Simulation summary

MACE-MPA-0 (machine-learned potential) predicts that Ir₄Ni₃Ga (space group I4/mmm) has a formation energy of -0.04 eV per atom.
DFT (PBEsol) predicts that Y₃ScBi₄O₁₂ (space group Pm) has a formation energy of -2.31 eV per atom.
PET-OMat-S (machine-learned potential) predicts that Ni₄PtAl₅ (space group P4/mmm) has a formation energy of -0.71 eV per atom.
DFT (LDA) gives Ti5C4 (space group I4/m) (remark: doubtful: it includes the strain energy of another functional's geometry) a formation energy of -0.89 eV per atom.
BEEF-vdW gives In2Al4PSb5 (space group P3m1) a formation energy of -0.11 eV per atom.
rVV10 gives C₃H₅F₅NNb (space group Pna2₁) a formation energy of -1.37 eV per atom.
DFT (PBEsol) predicts that AmCl₃ (space group P6₃/m) has a formation energy of -2.07 eV per atom. In experiments on it, the formation enthalpy is -977.8 kJ/mol (298.15 K).
hybrid DFT (HSE06) gives In₂AlP₂As (space group Cm) a formation energy of -0.45 eV per atom.
DFT (PBEsol) predicts that Na₂PdF₃Cl (space group Amm2) has a formation energy of -1.84 eV per atom.
r2SCAN+D3(BJ) predicts that SnMo₃SSe₇ (space group Pm) has a formation energy of -0.49 eV per atom.
MACE-MPA-0 (machine-learned potential) predicts that MnAu14Sn (space group P4/mmm) has a formation energy of -0.02 eV per atom.
WC gives NiGaO₃ (space group P6₃/mmc) (remark: doubtful: it includes the strain energy of another functional's geometry) a formation energy of -1.17 eV per atom.
HSE06+D3(BJ) gives HfSbTe₄ (space group C2/m) (remark: doubtful: it includes the strain energy of another functional's geometry) a formation energy of -0.46 eV per atom.
DFT (r2SCAN) gives MgCd₂Sn₂Se₅ (space group R3m) (R3m-type order, 30% pairs of dissimilar atoms) a formation energy of -0.70 eV per atom.
rev-vdW-DF2 gives Mn3Si (space group Pm-3n) a formation energy of -0.28 eV per atom. In experiments on Mn3Si (Fm-3m), the formation enthalpy is -137 kJ/mol, or -0.356 eV/atom (298 K).
r2SCAN+D3(BJ) predicts that ZrSeS₄ (space group P2/m) has a formation energy of -0.77 eV per atom.
hybrid DFT (HSE06) predicts that NbWCr2 (space group Fm-3m) (remark: doubtful: it includes the strain energy of another functional's geometry) has a formation energy of 0.48 eV per atom.
DFT (LDA) predicts that Ca₂Cu₃As (space group R3̄m) (remark: doubtful: it includes the strain energy of another functional's geometry) has a formation energy of -0.31 eV per atom.
SevenNet-0 (machine-learned potential) gives Al3SbAs2 (space group P-3m1) (P3m1 order with 33% unlike pairs) a formation energy of -0.15 eV per atom.
r2SCAN+SOC predicts that Y₂Ga₃ (space group Cmcm) has a formation energy of -0.78 eV per atom.
RPA@r2SCAN gives SbSeBr (space group P63mc) a formation energy of -0.46 eV per atom.
hybrid DFT (HSE06) gives HfZr2Ga4 (space group Immm) a formation energy of -0.60 eV per atom.
DFT (r2SCAN) predicts that Ba₂MgN₆C₆O₆ (space group R3̄) has a formation energy of -1.38 eV per atom.
hybrid DFT (HSE06) gives La2Ru2SnSi (space group P4mm) a formation energy of -0.78 eV per atom.
r2SCAN-L predicts that Re₃SSe₅ (space group Cm) (remark: doubtful: it includes the strain energy of another functional's geometry) has a formation energy of -0.25 eV per atom.
SevenNet-l3i5 (machine-learned potential) gives CeNiAl (space group P6̄2m) a formation energy of -0.58 eV per atom.
SCAN+rVV10 gives TeAsBr (space group C2/m) a formation energy of -0.33 eV per atom.
MACE-MPA-0 (machine-learned potential) predicts that Ta₃NbW₂C₃ (space group P3m1) has a formation energy of -0.43 eV per atom.
hybrid DFT (HSE06) gives Mg2TiGeO6 (space group C2/m) a formation energy of -2.56 eV per atom.
DFT (r2SCAN) gives CsCaI₃ (space group Cmcm) a formation energy of -1.99 eV per atom.
DFT (PBEsol) gives Ti₂W₂N₃ (space group I4/mmm) a formation energy of -1.17 eV per atom.
optPBE-vdW predicts that VW₃Se₈ (space group Pmm2) has a formation energy of -0.56 eV per atom.